At the PBE+D3(BJ) level, a 2D sheet of ordered Hf₀.₇₅Zr₀.₂₅NCl (Cm, no. 8) (1 layer) shows a mean nearest-neighbor separation of 2.319 angstrom, a height difference Δz between the highest and lowest atoms of 6.233 angstrom, a lattice parameter a of 3.572 angstrom and a unit-cell parameter b of 6.188 angstrom.
According to r2SCAN, CuPt-ordered InAs₀.₅Sb₀.₅(112̄0) surface (8.9 Å film) has a mean nearest-neighbor separation of 2.681 angstrom, a film thickness measured between the outermost atomic centers of 7.671 angstrom and a minimum distance between any two atoms of 2.624 angstrom.
At the PBEsol level, the (010) facet of aluminum indium nitride (Al₅InN₆) (C2/m, no. 12) (4.4 Å film) shows a mean nearest-neighbor separation of 2.028 angstrom, a film thickness measured between the outermost atomic centers of 2.999 angstrom and a minimum distance between any two atoms of 1.960 angstrom.
At the PBE level, a (010) film of NiCu2 (about 7 Å thick, with Al for the outermost Cu) shows a mean nearest-neighbor separation of 2.387 angstrom, a height difference Δz between the highest and lowest atoms of 5.417 angstrom and a minimum distance d_min from a substitution site to any atom in the rest of the slab of 2.360 angstrom.
At the PBE level, the (110) surface of CuSe2 (Pa-3) (8.7 Å film) shows a mean nearest-neighbor separation of 2.412 angstrom, a film thickness measured between the outermost atomic centers of 8.594 angstrom and a minimum distance between any two atoms of 2.367 angstrom.
At the PBE level, MoPt2-type Pt₂V(010) surface (9.5 Å film) shows a mean nearest-neighbor separation of 2.660 angstrom, a film thickness measured between the outermost atomic centers of 7.675 angstrom and a minimum distance between any two atoms of 2.609 angstrom.
According to PBEsol, a thin film exposing the (112̄0) face of ordered Hg₀.₄Zn₀.₆S (about 8 Å thick (on the ordered crystal's own axes), with Te for the outermost S) has a mean nearest-neighbor separation of 2.368 angstrom, a height difference Δz between the highest and lowest atoms of 7.537 angstrom and a minimum distance d_min from a substitution site to any atom in the rest of the slab of 2.550 angstrom.
According to PBE+D3(BJ), a 2D sheet of cerium telluride (CeTe₃) (Cmcm, no. 63) (2 layers) has a mean nearest-neighbor separation of 3.153 angstrom, a height difference Δz between the highest and lowest atoms of 21.59 angstrom and an average layer spacing d_avg of 12.53 angstrom.